r2SCAN+rVV10 gives a (10-12)-oriented surface of CuScS$_2$ (space group P3m1) a surface energy per unit area of 0.72 J/m². DFT (r2SCAN) predicts that the (01-11) surface of WB3 (space group P-3m1) has a surface energy per unit area of 3.34 J/m². DFT (r2SCAN) predicts that the (0001) surface of AgHg (space group P-3m1) has a surface energy per unit area of 0.27 J/m². DFT (r2SCAN) gives a (001)-oriented surface of Hf$_2$ZrBe$_4$H (space group Imm2) (another termination) a surface energy per unit area of 1.98 J/m². r2SCAN+rVV10 gives a (100)-oriented surface of KBePS$_4$ (space group I-4) a surface energy per unit area of 0.20 J/m². DFT-PBE gives the (111) surface of LiMgHf2Sb2 (space group P-4m2) a surface energy per unit area of 0.60 J/m². r2SCAN+rVV10 predicts that a (0001)-oriented surface of Zn(OH)$_2$ (space group P-3m1) has a surface energy per unit area of 0.33 J/m². r2SCAN+rVV10 predicts that a (110)-oriented surface of TiNH (space group F-43m) has a surface energy per unit area of 1.15 J/m².